Simulation summary

r²SCAN molecular dynamics predicts that the recoil ejection of As from the surface of pristine GaAs(110) (outermost As atom with 3 As-Ga bonds to the surface, recoil along the outward surface normal, 1.35 nm² cell, 0 K) (remark: not checked against measurements; from the kinematics of one elastic head-on hit from behind, so not a sputtering threshold) has a minimum He ion energy to give the threshold recoil of 40.0 eV, a minimum Ne ion energy to give the threshold recoil of 11.5 eV, a minimum Ar ion energy to give the threshold recoil of 8.50 eV, a minimum Kr ion energy to give the threshold recoil of 7.73 eV, a minimum Xe ion energy to give the threshold recoil of 8.33 eV and a minimum electron energy to give the threshold recoil of 217 keV.
rev-vdW-DF2 gives CH₃N(CH)CH₃ adsorbed on the W(110) surface a shortest bond from adsorbate C to surface W of 2.14 Å, a shortest bond from adsorbate H to surface W of 2.14 Å, a shortest bond from adsorbate N to surface W of 2.23 Å, a C-H bond length within the adsorbate of 1.15 Å and a longest C-N bond length within the adsorbate of 1.48 Å.
r²SCAN gives an In atom (bonded to 6 O; 3.72 Å from the defect) at interstitial H (charge -1; as H on metal; nearest metals In at 1.9 Å, In at 1.9 Å, Zn at 2.8 Å, Zn at 2.9 Å and In at 3.1 Å) in amorphous In-Zn oxide (In:Zn = 5:1) (remark: such values missed their lab check, which had only other elements; a learned potential made the glass; usually not the lowest form at this charge; includes a lasting rearrangement of the glass) a quadrupole coupling C_Q of ¹¹⁵In of 194 MHz and a field-gradient asymmetry η of 0.17.
PBEsol ΔSCF on r²SCAN+rVV10 geometries predicts that a Ta atom (bonded to 5 N) of intact adsorbed Ta(NMe2)5 on clean (100) surface of silicon with p(2×2) ordering of buckled dimers (adsorbate coverage of 0.85 per nm²) (remark: not checked against measurements; partly dissociated, with a bond stretched by over 18%; at best metastable, as a reacted form is lower; less sure, as electrons probably drifted into a level that the hole pulls down; less sure for a transition metal in a compound) has a core-level Ta 4f7/2 binding-energy shift (relative to Ta bonded to 5 N in gaseous Ta(NMe2)5) of 1.34 eV.
r²SCAN gives vacancy-assisted aluminum migration in niobium(III) nitride (P6̄m2, #187) (substituting for N, as a complex with a vacant N site) a Bader charge of Al (in the lowest state) of 1.32 e, a magnetic moment of Al (in the lowest state) of 0.0 μB, a relaxation volume (in the lowest state) of 12.9 Å³, a shortest Al-Nb distance (in the lowest state) of 2.35 Å and a shortest Al-N distance (in the lowest state) of 2.93 Å.
LAK predicts that Lu₅Ge₃C (P6₃/mcm, #193) (geometry optimized at the r²SCAN level) has a product ρλ of resistivity and mean free path (constant mean free path, along a) of 53.6 ×10⁻¹⁶ Ω m², a product ρλ of resistivity and mean free path (constant mean free path, along c) of 14.0 ×10⁻¹⁶ Ω m² and a product ρλ of resistivity and mean free path (constant mean free path, from the conductivity's mean over directions) of 27.6 ×10⁻¹⁶ Ω m².
HSE06 on r²SCAN geometries predicts that an In atom (bonded to 5 O at 2.05 to 2.42 Å) in amorphous InGaZnO₄ (a-InGaZnO₄) (defect-free, melt-quenched sample 6) (remark: such values missed their lab check, which had only other elements; a learned potential made the glass) has a quadrupole coupling C_Q of ¹¹⁵In of 243 MHz.
r²SCAN gives a single interstitial Ru atom in a-ZrO₂ (most stable site in each amorphous cell, cell-averaged) (remark: not checked against measurements; a learned potential made the glass) a transition level above valence band (+4/+3) of 1.36 eV, a transition level above valence band (+3/+2) of 1.86 eV, a transition level above valence band (+2/+1) of 2.63 eV, a transition level above valence band (+1/0) of 2.84 eV and a transition level above valence band (0/-1) of 3.54 eV.